First-principles data

We ran HSE06 on a neutral native silicon interstitial (Si_i) in La2AgSi [P2_1/m, #11] (32-atom cell, from the pure elements) (remark: doubtful: it includes the strain energy of another functional's geometry) and found that its E_f is -0.2 eV.

We ran r2SCAN+D3(BJ)-ATM on a neutral oxygen interstitial defect (O_i) in MgCd6ZnSe8 [I-4m2, #119] (32-atom cell, from the pure elements) and found that its E_f is -0.2 eV.

When a neutral S vacancy (site 4 of 7) in Mg2Zn6S7Se [Cm] (32-atom cell, from the pure elements) is calculated with GGA-PBEsol, the E_f is 3.8 eV.

We ran r2SCAN+rVV10 on a neutral lead vacancy (VPb) (site 2 of 5) in Pb4SeTe3 [C2/m, #12] (48-atom cell, from the pure elements) (remark: doubtful: it includes the strain energy of another functional's geometry) and found that its E_f is 2.4 eV.

When a neutral platinum vacancy (VPt) in B33 HfPt (24-atom cell, Hf-rich) is calculated with HSE06 (remark: doubtful: it includes the strain energy of another functional's geometry), the E_f is 1.2 eV.

When a neutral Mn-on-Co antisite in MnCoPdNi [P42/mmc] (32-atom cell, from the pure elements) is calculated with r²SCAN (remark: doubtful: it includes the strain energy of another functional's geometry), the E_f is -0.2 eV.

We ran HSE06 on a neutral rhodium-on-gold antisite (RhAu) in Mg2RhAu [Fm-3m, #225] (32-atom cell, from the pure elements) (remark: doubtful: it includes the strain energy of another functional's geometry) and found that its E_f is -0.7 eV.

When a neutral zirconium vacancy (VZr) (3-fold site) in Zr4ZnO2 [P2_1/m, #11] (28-atom cell, from the pure elements) is calculated with SG4 (remark: doubtful: it includes the strain energy of another functional's geometry), the E_f is 1.6 eV.

When a neutral sulfur-on-tungsten antisite (SW) (site 2 of 2) in Nb2W2S7Te [P3m1, #156] (36-atom cell, from the pure elements) is calculated with rVV10 (remark: doubtful: the cells may differ in a second way, such as a distortion that only some of them made, so their differences needn't come from the stated change), the E_f is 4.3 eV.

We ran PET-OMat-S (machine-learned potential) on a neutral V-on-Ti antisite (site 2 of 3) in Ti3VSi2Ge2 [Pmmm] (32-atom cell, from the pure elements) and found that its E_f is 0.6 eV.

We ran MS0 on a neutral silver vacancy (VAg) in FePd9Ag2 [P4/mmm, #123] (24-atom cell, from the pure elements) (remark: doubtful: it includes the strain energy of another functional's geometry) and found that its E_f is 1.3 eV.

When a neutral Sb-on-In antisite (site 1 of 3) in In3Au4Sb3Bi2 [Cm] (36-atom cell, from the pure elements) is calculated with GGA-PBEsol, the E_f is 0.6 eV.

We ran HSE06 on a neutral rhodium vacancy (VRh) in CaRh2GaGe [I4mm, #107] (25-atom cell, from the pure elements) (remark: doubtful: it includes the strain energy of another functional's geometry) and found that its E_f is 2.5 eV.

We ran GGA-PBEsol on a neutral aluminum-on-molybdenum antisite (AlMo) in Sr2MoAlO6 [Fm-3m, #225] (40-atom cell, from the pure elements) and found that its E_f is -3.0 eV.

When a neutral tellurium vacancy (VTe) in Tl2ZnSiTe4 [I-42m, #121] (32-atom cell, from the pure elements) is calculated with GGA-PBEsol, the E_f is 1.6 eV.

When a neutral calcium-on-strontium antisite (CaSr) (site 3 of 5) in Sr14CaMg [P4/mmm, #123] (32-atom cell, from the pure elements) is calculated with PET-OMat-S (machine-learned potential), the E_f is 0.0 eV.